## RaIn2P2 (space group P6_3/mmc)
r2SCAN+rVV10 results
hole mass in the heaviest direction: 0.47 mₑ
holes' distance to the next band at their edge: 1.21 eV
holes' least distance to the next band, among the states near their edge: 1.06 eV
distance from the holes' edge to the other spin's: 0.00 eV

## irarsite (IrAsS) (space group P2_13)
DFT (r2SCAN) results
hole mass in the heaviest direction: 0.63 mₑ
holes' distance to the next band at their edge: 0.21 eV
holes' least distance to the next band, among the states near their edge: 0.00 eV
distance from the holes' edge to the other spin's: 0.00 eV

## Ca3BN3 (space group P4/mmm)
r2SCAN+rVV10 results
remark: or more
hole mass in the heaviest direction: 50 mₑ

## Ba2In2O5 (space group Ima2)
a calculation of effective masses (r2SCAN on HSE06's structure, without spin-orbit coupling) results
remark: or more
hole mass in the heaviest direction: 50 mₑ